Computed values

Within HSE, an N atom (bonded to 4 Ga at 1.94 to 1.96 Å; 6.2 Å into the GaN from the interface at the N face (000-1) of GaN) in a stack of Al₂O₃/GaN(0001) interface (remark: one small model of the interface; the glass has partly ordered) is found to have an IAO atomic charge of nitrogen in the electronic ground state of -0.85 e.
The reaction CF3COOH → O2CCF3* + H* (opening one of the surface's Si-O bonds) on methylated a-SiO₂ (SiOCH model) with 2.8 Si-CH₃ and 1.4 OH per nm² (supercell area of 1.45 nm²) was studied in rev-vdW-DF2//r2SCAN+rVV10 (remark: r2SCAN+rVV10 missed its lab check on barriers; one patch of a glass that a learned potential made; the slab may have a lower form), where its activation barrier relative to the adsorbed state equals 1.54 eV and its apparent activation energy relative to the separated reactants equals 0.78 eV.
Within ωB97X-D3(BJ), gaseous CoCp(CO)2⁻ (doublet, anion of: dicarbonyl(cyclopentadienyl)cobalt) is found to have a shortest central atom–ligand distance d(Co–C) of 1.787 Å, a longest center-to-ligand Co–C distance of 2.330 Å, an angle subtended at Co by two C atoms of 98 ° and a C–Co–Cp bond angle of 131 °.
Within r2SCAN+rVV10, a t-ZrO₂ (112) slab in vacuum (P42/nmc, 8 cation layers) (both surfaces with 2 × (2 F in place of one O) per 37 Å² cell each, indexed to a 3.6 Å × 3.6 Å × 5.2 Å cell) (remark: not checked against measurements) is found to have an effective coordination number (ECN) in cation layer 1 from the surface, top and bottom averaged of 5.2, an effective coordination number (ECN) in cation layer 2 from the surface, top and bottom averaged of 6.7, an effective coordination number (ECN) in cation layer 3 from the surface, top and bottom averaged of 6.05 and an effective coordination number (ECN) in cation layer 4 from the surface, top and bottom averaged of 6.3.
gaseous SiCl(NH2) (name: amidochlorosilicon) was studied in ωB97X-D3(BJ), where its Hirshfeld partial charge on silicon equals 0.23 e, its Hirshfeld partial charge on chlorine equals -0.18 e and its Hirshfeld partial charge on the amido ligand equals -0.05 e.
An O atom (bonded to 1 Ga and 2 Zn; 3.08 Å from the defect) at an O vacancy (charge 0; the missing O was bonded to 1 In, 1 Ga and 2 Zn; nearest metals Ga at 1.7 Å, Zn at 1.7 Å, In at 2.6 Å, Zn at 2.8 Å and Ga at 3.7 Å) in a-InGaZnO₄ model prepared by cooling at 3 K/ps was studied in HSE06 on r2SCAN geometries (remark: such values missed their lab check; a learned potential made the glass), where its NQCC C_Q for ¹⁷O equals 4.79 MHz.
the reaction Ru(CH3NC(CH3)NCH2)* → Ru* + CH3NC(CH3)NCH2* on Ru(10-11) was studied in harmonic transition-state theory on RPBE//rev-vdW-DF2 (remark: an earlier saddle may be higher), where its log10(k_f/s⁻¹) at 200 °C equals 3.9, its log10(k_f/s⁻¹) at 300 °C equals 5.3, its log10(k_f/s⁻¹) at 400 °C equals 6.3 and its common logarithm of the rate constant of the back reaction in s⁻¹ per site, at 300 °C and unit coverages equals 2.8.
the reaction 3 Ir(CH2CHCH2)(CO)3(g) + 5 SiH4(g) → Ir3Si5(s) + 3 CH3CHCH2(g) + 9 CO(g) + 17/2 H2(g) was studied in ωB97M-V with measured sublimation enthalpies and rev-vdW-DF2's formation energy of the solid (remark: this method missed its lab check), where its reaction enthalpy ΔH at T = 298 K equals -4.05 eV.
one Mo atom on a free-standing graphene membrane with a F-terminated nanopore made by removing one six-membered ring, with 6 rim atoms bearing one F each was studied in rev-vdW-DF2 on r2SCAN+rVV10 geometries (remark: the same calculation in r2SCAN+rVV10 missed its lab check; the highest hop lies on one face, not in the crossing), where its transition-state energy for penetration relative to the free atom equals -0.09 eV and its relative energy of the pass-through transition state (zero: adatom on pristine sheet) equals 0.26 eV.
An Ir interstitial defect (Irᵢ) in β-silicon nitride (spin-polarized, total moment 1 μB at charge state 0 and 0 μB at charge state -1) was studied in DD-r2SCAN, where its mass-weighted structural difference ΔQ = (Σ m_i ΔR_i²)^½ between charge states 0 and -1 equals 5.85 amu^½ Å and its largest shift in atomic position between the relaxed 0 and -1 charge states equals 0.37 Å.
Within r2SCAN+rVV10, the SiF₄/α-Al₂O₃(0001) adsorption system, fluorinated surface with 15.3 bridging fluorine atoms/nm² (molecular adsorption, coverage 0.73 nm⁻²) is found to have a surface deformation energy of 0.00 eV, a ΔE_def of the adsorbate of 0.00 eV, an interaction energy between the distorted adsorbate and distorted surface of -0.26 eV, an E_ads,nl (nonlocal dispersion part of the adsorption energy) of -0.17 eV, a ΔZPE_ads of 0.01 eV and a largest harmonic wavenumber of the adsorbed species of 1023 cm⁻¹.
NH₃* dissociation to NH₂* and H* on the PhEt-covered Mo(110) surface (1.1 PhEt/nm²) (1.75 nm² cell, PhEt: ethylbenzene) was studied in harmonic transition-state theory on RPBE//rev-vdW-DF2 (remark: any barrier to entering the layer is left out), where its log10 γ (reaction probability per gas-phase collision with the surface, no blocking by the layer, 300 °C) equals -5.4.
An O atom (bonded to 2 In and 2 Zn at 1.97 to 2.15 Å) in a-In–Ga–Zn–O with cation ratio In:Ga:Zn = 5:1:6 (quenched structure 2, no defects) was studied in r²SCAN (remark: such values missed their lab check; a learned potential made the glass; the sign means little, as η is near 1), where its NQCC C_Q for ¹⁷O equals -2.17 MHz and its asymmetry parameter η of the electric field gradient tensor equals 0.91.
Within RPBE, a single Rh adatom at a B-type step on Rh(111) with Ta in every other edge site (remark: the added element's arrangement is assumed) is found to have an energy change on moving from the terrace to the foot of the step of -1.076 eV.
Within r2SCAN+rVV10, the reaction pyrrole → C4H4N* + H* (by C-H scission, on the surface's metal atoms) on bare TiN(100) (1.16 nm² cell) is found to have a Bader charge on the reacting Ti atom in the transition state of 1.83 e, a Bader charge on the reacting C atom in the transition state of 0.23 e and a Bader charge on the reacting H atom in the transition state of -0.25 e.
Cu vacancy in Cu2Al3 (space group P-3m1) was studied in PBEsol + defect scattering theory (remark: not checked against measurements), where its average residual resistivity per at.% over crystal directions, dilute limit equals 3.83 μΩ cm per at.%.
Cr on Si's site in 4H-SiC (space group P63mc) (on the 2b site with 4 C neighbours at a mean 1.89 Å) was studied in DD-RSH-CAM (remark: this method missed its lab check on levels), where its emission FWHM at 300 K for hole capture in charge state -1 equals 0.47 eV.
Within r2SCAN + spin-orbit coupling + Boltzmann transport with a constant mean free path, La4Si4I3 (space group C2/m) (r2SCAN structure, axes b < c < a) (remark: the same calculation in r2SCAN missed its lab check; without dispersion, so weakly bound layers or chains may lie too far apart; may not be converged; so anisotropic that a polycrystal's value can lie far from the mean; numerically unsure, as it hardly conducts in one direction) is found to have an ordinary Hall coefficient R_0 in the weak-field limit at 295 K, averaged over directions (negative for electron-like carriers) of -8.65 ×10⁻¹⁰ m³/C.
the Au(111)/w-ZnO(0001)/Au(111) capacitor in short circuit (thickness = 8 cation planes, misfit strain applied to the fcc Au electrodes, abrupt interfaces and a single domain assumed) was studied in PBEsol on r2SCAN+rVV10 geometries (remark: not checked against measurements; an electrode reconstructed; carriers spilled into the film in r2SCAN+rVV10, so barriers and fields reflect a pinned band edge, not the interface), where its internal electric field along the film normal (positive along the polarization) equals -2.5 MV/cm.
Within DD-r2SCAN, the vacancy–C complex (V_Si–C_Si) in zinc-blende Si₀.₅Ge₀.₅ (ordered-alloy cell, N↑ − N↓ equivalent to 1 μB with defect charge +1 and 0 μB with defect charge 0) (remark: the same atoms are lower as another defect; the spin is unsure; may be a broken-symmetry spin state) is found to have a (+/0) defect level above the top of the valence band of 0.07 eV and a (+/0) defect level below the bottom of the conduction band of 1.03 eV.
Within PBEsol on HSE06 geometries, the model's 2 Si atoms bonded to three Si and one H in the Si in a stack of Al₂O₃/SiO₂/Si(001) (remark: atoms' shifts narrowly missed their lab check; one small model of the interface; the frozen core made Si's shifts 12% too large in test molecules) is found to have an average initial-state Si 2p core-level shift relative to the mean binding energy inside the silicon of -0.12 eV, a minimum Si 2p binding-energy shift in the initial-state approximation, referenced to the mean line inside the silicon of -0.30 eV and a maximum initial-state Si 2p CLS with respect to the Si-interior average of 0.05 eV.
The mean line of the regular Si atoms inside the amorphous SiO2 in a stack of SiO₂ on Si₀.₇₅Ge₀.₂₅(110) biaxially strained to the Si lattice constant was studied in PBEsol ΔSCF on HSE06 geometries (remark: one small model of the interface; includes this model's interface dipole), where its binding energy E_b of silicon 2p electrons from the top of the Si₀.₇₅Ge₀.₂₅ valence band, anchored to one experimental line equals 103.47 eV.
An O atom (bonded to 4 In at 2.13 to 2.34 Å) in amorphous In2O3 (defect-free, quenched sample 1) was studied in r2SCAN with semicore states (remark: such values missed their lab check; a learned potential made the glass), where its NQCC C_Q for ¹⁷O equals -2.07 MHz.
Within r2SCAN+rVV10, atomic F adsorbed on fluorinated anatase TiO2(101), with 5.2 terminal F and 5.2 bridging F per nm² (at an adsorbate coverage of 0.86 per square nanometre) is found to have an adsorbate net charge from Bader analysis of -0.57 e, an adsorption-induced change in vacuum level, ΔE_vac of 0.00 eV and an unsigned net spin moment of the adsorbate by Hirshfeld population analysis of 0.23 μ_B.